Simulation summary

[DFT-r2SCAN] Ga3AlAsSb3 in P3m1, #156: formation energy from the elements = -0.25 eV/atom
[r2SCAN+D3(BJ)] ordered TiS0.2Se1.8 in P3m1, #156: formation energy from the elements = -1.33 eV/atom
[DFT-r2SCAN] Ti4MnCu3 in P4/mmm: formation energy from the elements = -0.12 eV/atom
[rev-vdW-DF2] tetragonal BIT: formation energy from the elements = -2.28 eV/atom
[DFT-PBEsol] PdGaSn in R3m: formation energy from the elements = -0.28 eV/atom
[DFT-r2SCAN] platinum palladium germanide Pt3Pd4Ge4 in P3m1, #156: formation energy from the elements = -0.37 eV/atom
[RPA@r2SCAN] Mo2GaC MAX phase in P63/mmc: formation energy from the elements = -0.15 eV/atom
[vdW-DF-cx] TaW2Ga in Ama2 (remark: doubtful: it includes the strain energy of another functional's geometry): formation energy from the elements = -0.02 eV/atom
[DFT-PBEsol] intermetallic Hf2ZnAl in Pmmm, #47: formation energy from the elements = -0.27 eV/atom
[rev-vdW-DF2] CoBa2O2Cl2 in I4/mmm, #139: formation energy from the elements = -2.27 eV/atom
[PET-OMat-S (machine-learned potential)] mercury zinc telluride Hg3Zn4Te7 in R3m, #160, R3m-type order, 29% pairs of dissimilar atoms: formation energy from the elements = -0.32 eV/atom
[rMS-RPBEl] intermetallic AgPd2Zn in Fm-3m, #225: formation energy from the elements = -0.29 eV/atom
[DFT-r2SCAN] intermetallic Mg2Au2Ga in Immm, #71: formation energy from the elements = -0.45 eV/atom
[DFT-HSE06] Ga2Si2Se7 in C2/m, #12 (remark: doubtful: it includes the strain energy of another functional's geometry): formation energy from the elements = -0.29 eV/atom
[DFT (LDA)] nickel tantalum fluoride NiTaF6 in Fm-3m, #225 (remark: doubtful): formation energy from the elements = -2.70 eV/atom
[RPA@r2SCAN] AgGaS2 in P3m1: formation energy from the elements = -0.58 eV/atom [lab value: AgGaS2 (I-42d): formation enthalpy = -302.8 kJ/mol (298 K, EMF)]
[SevenNet-0 (machine-learned potential)] Rb2Au6SnGe in R3m: formation energy from the elements = -0.28 eV/atom
[rSCAN] magnesium boride Mg2B3 in C2/m, #12 (remark: doubtful: the cell's symmetry or starting geometry may have kept it from a lower structure): formation energy from the elements = 0.55 eV/atom
[DFT-PBEsol] ordered SrMg0.25Zn0.75 in I4/mmm, #139: formation energy from the elements = -0.10 eV/atom
[DFT-PBEsol] potassium lithium hafnium sulfide K2Li2HfS4 in C2/m, #12: formation energy from the elements = -1.48 eV/atom
[MACE-MPA-0 (machine-learned potential)] PbMg5Se6 in C2/m: formation energy from the elements = -1.09 eV/atom
[PET-MAD-S 1.6+D3(BJ) (machine-learned potential)] C6H9N3Te2 in P21, #4: formation energy from the elements = 0.03 eV/atom
[DFT-r2SCAN] CoFePI in Pmm2, #25 (remark: doubtful: it includes the strain energy of another functional's geometry): formation energy from the elements = 0.13 eV/atom
[DFT (LDA)] cesium indium bismuth hydride CsInBiH in P3m1, #156: formation energy from the elements = -0.32 eV/atom